First-principles data

Within DFT-r2SCAN, O3 Si1 Zn1 (Ibam) is found to have an average partial charge on zinc by Bader partitioning of 1.37 e, an average partial charge on silicon by Bader partitioning of 3.34 e and an average partial charge on oxygen by Bader partitioning of -1.57 e.
Within DFT-r2SCAN, Mn1 Ni1 Te1 (F$\bar{4}$3m) is found to have a L* (CIELAB colour) of 74, an a* value of -2, a b* value of -3 and a metric chroma C*$_{ab}$ of 4.
Within DFT-r2SCAN, Cr1 Fe2 Mn1 N1 (P4/mmm) is found to have a local magnetic moment on Cr of -2.49 Bohr magnetons, a local magnetic moment on Mn of 3.66 Bohr magnetons, a local magnetic moment on Fe of 2.26 Bohr magnetons and a local magnetic moment on N of 0.12 Bohr magnetons.
Cr1 Ge1 O1 S1 (Amm2) was studied in r²SCAN+rVV10, where its electron occupation of the 2p subshell per oxygen atom equals 4.9, its occupied O 2p band center relative to the Fermi level equals -6.24 eV, its electron occupation of the 3p subshell per sulfur atom equals 4.5 and its occupied S 3p band center relative to the Fermi level equals -4.32 eV.
B6 Fe2 Nd5 (R$\bar{3}$m) was studied in DFT-r2SCAN, where its average spin moment per Fe atom including induced moments equals 1.24 Bohr magnetons.
RbYP2O7 (P21/c) was studied in DFT-r2SCAN, where its average partial charge on rubidium by Bader partitioning equals 0.91 e, its average partial charge on yttrium by Bader partitioning equals 2.37 e, its average partial charge on phosphorus by Bader partitioning equals 3.88 e and its average partial charge on oxygen by Bader partitioning equals -1.58 e.
Within r²SCAN+rVV10 shifted to the HSE06 gap, Br2 H1 Pm1 (R3m) is found to have a RI at 589 nm (polarization ⊥ c) of 2.18 and a refractive index n in the crystallographic c direction at λ = 589 nm of 2.07.
KYBeF6 (P21/m) was studied in DFT-r2SCAN, where its bulk modulus B equals 53 GPa.
K2PdBr4 (P4/mmm) was studied in r²SCAN+rVV10, where its bulk-to-shear modulus ratio equals 1.71, its longitudinal wave speed c$_{L}$ equals 2.69 km/s, its transverse elastic wave velocity v$_{t}$ equals 1.54 km/s, its v$_{m}$ equals 1.71 km/s, its θ$_{D}$ equals 160 K and its theoretical minimum κ$_{L}$ equals 0.32 W/mK.
Within r²SCAN+rVV10 shifted to the HSE06 gap, Ba2MgS2Br2 (I4/mmm) is found to have an absorption threshold for vertical transitions at α = 1 μm⁻¹ of 4.52 eV, a theoretical onset–gap separation (E$_{onset}$ − E$_{gap}$) of 1.11 eV, an absorption threshold for vertical transitions at α = 10 μm⁻¹ of 4.99 eV, an absorption coefficient at 589 nm from direct transitions of 0.00 per μm and a theoretical maximum power conversion efficiency of a 0.5 μm thick solar cell from direct absorption of 0.0 %.
Within DFT-r2SCAN, Al1 Cu1 Pd1 Rh1 (F$\bar{4}$3m) is found to have an ε$_{2}$ at 0.5 eV excluding the intraband (Drude) term of 14, an ε$_{2}$ at 0.75 eV excluding the intraband (Drude) term of 22, an ε$_{2}$ at 1 eV excluding the intraband (Drude) term of 27, an ε$_{2}$ at 1.25 eV excluding the intraband (Drude) term of 26, an ε$_{2}$ at 1.5 eV excluding the intraband (Drude) term of 26 and an ε$_{2}$ at 2 eV excluding the intraband (Drude) term of 19.
C14H12CdN4O5S2 (C2/c) was studied in r²SCAN+rVV10 shifted to the HSE06 gap, where its n$_{∞}$ equals 1.80, its clamped-ion dielectric permittivity ε(∞) equals 3.22, its index of refraction n for 589 nm light equals 1.85, its birefringence in the long-wavelength limit equals 0.373, its Δn(589 nm) equals 0.409 and its Abbe coefficient equals 21.
Within GW (G0W0 from r²SCAN), BaSrGa4O8 (Imm2) is found to have a theoretical E$_{g}$ of 5.86 eV.
Within DFT-r2SCAN, B4 Mo2 Nb1 W1 (Amm2) is found to have a ħω_p (intraband, unscreened) of 5.60 eV, a minimum Drude plasma frequency over polarization directions of 5.46 eV, a plasmonic quality factor −ε$_{1}$/ε$_{2}$ at 633 nm of 0.19, a solar absorptance α$_{s}$ (opaque) of 37 %, a daylight transmittance of a 10 nm film of 25 % and a spectral width of the indefinite-permittivity range of 0.00 eV.
Bi1 Ti1 Zr1 (I4/mmm) was studied in DFT-r2SCAN, where its electron occupation of the 6p subshell per bismuth atom equals 3.7 and its occupied Bi 6p band center relative to the Fermi level equals -3.90 eV.
Within DFT-r2SCAN, Ba1 Ge3 Zn4 (P4/mmm) is found to have a volume-normalised absorption cross-section of a small spherical particle in water over 400–700 nm of 10 μm²/μm³ and a volume-normalised absorption cross-section of a small spherical particle in water over 700–1350 nm of 4.3 μm²/μm³.
Within DFT-r2SCAN, Pd1 Pt1 Sc1 Sn1 (F$\bar{4}$3m) is found to have a Sc 3d PDOS at E$_{F}$ (states/eV/Sc atom) of 0.51, a Pd 4d PDOS at E$_{F}$ (states/eV/Pd atom) of 0.28, a Pt 5d PDOS at E$_{F}$ (states/eV/Pt atom) of 0.23, a Sn 5s PDOS at E$_{F}$ (states/eV/Sn atom) of 0.046 and a Sn 5p PDOS at E$_{F}$ (states/eV/Sn atom) of 0.42.
Within DFT-r2SCAN, ordered SrZn$_{2}$In$_{1.5}$Ga$_{0.5}$ (P$\bar{4}$m2) is found to have a volume of 23.1 A^3/atom.
Within DFT-r2SCAN, B6 Ta3 Ti2 (Cmmm) is found to have a B–B nearest-neighbor distance of 1.81 Å, a shortest Ta–B bond length of 2.36 Å and a shortest Ti–B bond length of 2.37 Å.
Co2 Ti1 Y1 (P4/mmm) was studied in DFT-r2SCAN, where its elastic constant C$_{11}$ equals 196 GPa, its elastic constant C$_{12}$ equals 38.4 GPa, its elastic constant C$_{13}$ equals 69.1 GPa, its elastic constant C$_{33}$ equals 226 GPa, its elastic constant C$_{44}$ equals 51.4 GPa and its elastic constant C$_{66}$ equals 60.1 GPa.
Within r²SCAN+U, Fe1 Mo1 O4 (C2) is found to have an energy offset ΔE to the next same-spin valence band of 0.02 eV.
Within r²SCAN+rVV10, Fe2 Ga2 S5 (P6$_{3}$/mmc) is found to have a Fe 3d PDOS at E$_{F}$ (states/eV/Fe atom) of 2.07, a Ga 4s PDOS at E$_{F}$ (states/eV/Ga atom) of 0.048, a Ga 4p PDOS at E$_{F}$ (states/eV/Ga atom) of 0.029 and a S 3p PDOS at E$_{F}$ (states/eV/S atom) of 0.10.
Within r²SCAN+rVV10, C$_{24}$H$_{38}$N$_{4}$NiO$_{4}$P$_{2}$S$_{4}$ (P$\bar{1}$) is found to have an elastic constant C$_{24}$ of -5.7 GPa, an elastic constant C$_{25}$ of -5.6 GPa, an elastic constant C$_{26}$ of 0.2 GPa, an elastic constant C$_{34}$ of -12.7 GPa, an elastic constant C$_{35}$ of -8.2 GPa and an elastic constant C$_{36}$ of 7.8 GPa.
Within DFT-r2SCAN, Mn2FeRh3 (P4/mmm) is found to have a Mn 3d PDOS at E$_{F}$ (states/eV/Mn atom) of 0.61, a Fe 3d PDOS at E$_{F}$ (states/eV/Fe atom) of 0.11 and a Rh 4d PDOS at E$_{F}$ (states/eV/Rh atom) of 0.66.